[RPBE ΔSCF on r2SCAN+rVV10 geometries] bare W(110), surface W atom (bonded to 10 W, and to N of the adsorbate; level with the adsorbate-free surface's top heavy atom) beside the adsorbed product of the step aniline → NHPh* + H* (aniline dissociates at a bond to H), coverage 0.88 per nm² (remark: its lab check passed, but had no case like this; the product may have lower forms): binding energy of the W 4f7/2 photoemission line (zero at the Fermi level, calibrated using one measured line) = 31.36 eV, W 4f7/2 relative binding energy (substrate line set to zero) = -0.03 eV